Computed values

| formula | case | functional | remark | result |
|---|---|---|---|---|
| clean W(110) | reaction C2H5S* → C2H5* + S* at a full inhibitor layer of diethyl sulfide (bound by Et2S → C2H5S* + C2H5*; 2.7 per nm²), 1.48 nm² supercell | transition-state theory on optB88-vdW//r²SCAN+rVV10 | r2SCAN+rVV10 missed its lab check on layers' densities and losses; the products may lie far above their lowest places; with estimated vibrations | log10(k_rev/s⁻¹) at 250 °C 2.4 |
| TiN (100), bare | reaction Mo(cht)(CO)3 → C10H7MoO3* + H* (by C-H scission, on the surface's metal atoms; Mo(cht)(CO)3 = tricarbonyl(cycloheptatriene)molybdenum) at a full inhibitor layer of 3-hexyne (bound by hexyne → C6H9* + ½ H2; 2.8 per nm²), less one molecule per cell,, 1.78 nm² surface unit cell, gas-phase pressure of 10 Pa | transition-state theory on optB88-vdW//r²SCAN+rVV10 | not checked against measurements; from a constrained structure, not a true saddle; other bonds change too; with estimated vibrations | log10(k_rev/s⁻¹) at 250 °C 8.8; log10 of the reaction probability at 250 °C -10.0 |
| amorphous HfO2 with 6.7 OH/nm² | reaction Hf(NEtMe)4 → HfC12H32N4(H)* (in which the surface's O-H bond parts, with what it took from the surface in brackets; Hf(NEtMe)4 = tetrakis(ethylmethylamido)hafnium) at a full inhibitor layer of trimethoxy(propyl)silane (bound by Si(nPr)(OMe)3 + H* → SiC5H13O2* + CH4O; 2.5 per nm²), less one molecule per cell,, 1.19 nm² surface unit cell, gas-phase pressure of 10 Pa | transition-state theory on rev-vdW-DF2//r²SCAN+rVV10 | not checked against measurements; one patch of a glass that a learned potential made; with estimated vibrations | log10(k_rev/s⁻¹) at 250 °C 11.7 |
| amorphous Al2O3 with a surface F density of 7.2 nm⁻² | reaction Hf(OtBu)4 → Hf(OtBu)3* + OtBu* (Hf(OtBu)4 = tetrakis(tert-butoxo)hafnium), 2.22 nm² surface unit cell, gas-phase pressure of 10 Pa | transition-state theory on optB88-vdW//r²SCAN+rVV10 | r2SCAN+rVV10 missed its lab check on sticking probabilities; a higher saddle may lie on the way; an unconfirmed saddle; one patch of a glass that a learned potential made; the slab has a lower form; with estimated vibrations | log10(k_rev/s⁻¹) at 250 °C -1.3; log10 of the reaction probability at 250 °C 0.0 |
| clean Mo(110) | reaction MoCl5 → MoCl4* + Cl* at a full inhibitor layer of phenylphosphonic acid (bound by PhPO3H2 → PC6H6O3* + ½ H2; 2.0 per nm²), 1.54 nm² surface unit cell, gas-phase pressure of 10 Pa | transition-state theory on rev-vdW-DF2//r²SCAN+rVV10 | not checked against measurements; each molecule is taken to wait as the bound ion; from a constrained structure, not a true saddle; other bonds change too; the inhibitors move aside, over an unknown barrier; with estimated vibrations | log10(k_rev/s⁻¹) at 400 °C -3.4 |
| clean Ru(0001) | reaction Mn(EtCp)2 → C14H17Mn* + H* (by C-H scission; Mn(EtCp)2 = bis(ethylcyclopentadienyl)manganese), 1.01 nm² surface unit cell, gas-phase pressure of 10 Pa | transition-state theory on rev-vdW-DF2//r²SCAN+rVV10 | this method missed its lab check on sticking probabilities; crowded by its periodic images; other bonds change too | log10(k_rev/s⁻¹) at 250 °C 4.4 |
| clean Cu(111) | reaction [C5HF6O2]* + HfCl4 → Cl* + [C5HF6O2]HfCl3* at a full inhibitor layer of hexafluoroacetylacetone (enol) (bound by Hhfac → C5HO2F6* + ½ H2; 2.7 per nm²), 1.48 nm² surface unit cell, gas-phase pressure of 10 Pa | transition-state theory on optB88-vdW//r²SCAN+rVV10 | not checked against measurements; a higher saddle may lie on the way; a product has no bond to the surface, and might desorb; from a constrained structure, not a true saddle; the top may be a constrained point on the way into the layer; with estimated vibrations | log10(k_rev/s⁻¹) at 250 °C -2.8 |
| clean Co(0001) | reaction [C4H9S]* + MoCl5 → Cl* + [C4H9S]MoCl4 at a full inhibitor layer of butanethiol (bound by BuSH → C4H9S* + ½ H2; 6.1 per nm²), 1.47 nm² surface unit cell, gas-phase pressure of 10 Pa | transition-state theory on r²SCAN+rVV10 | not checked against measurements; a higher saddle may lie on the way; an inhibitor lifts off the surface, over an unknown barrier; from a constrained structure, not a true saddle; includes a rearrangement of the surface; the top may be a constrained point on the way into the layer; with estimated vibrations | log10(k_rev/s⁻¹) at 400 °C -0.5; log10 of the reaction probability at 400 °C -12.7 |
| amorphous SiO2 with 4.1 OH/nm² | reaction O-H* + Ta(NtBu)(NMe2)3 → O-Ta(NtBu)(NMe2)2* + HNMe2 (Ta(NtBu)(NMe2)3 = (tert-butylimido)tris(dimethylamido)tantalum) at a full inhibitor layer of (dimethylamino)trimethylsilane (bound by SiMe3(NMe2) + H* → SiC3H9* + C2H7N; 2.8 per nm²), less one molecule per cell,, 1.45 nm² surface unit cell, gas-phase pressure of 10 Pa | transition-state theory on rev-vdW-DF2//r²SCAN+rVV10 | not checked against measurements; includes a rearrangement of the surface; one patch of a glass that a learned potential made; the slab has a lower form; with estimated vibrations | log10(k_rev/s⁻¹) at 250 °C 8.0; log10 of the reaction probability at 250 °C -2.2 |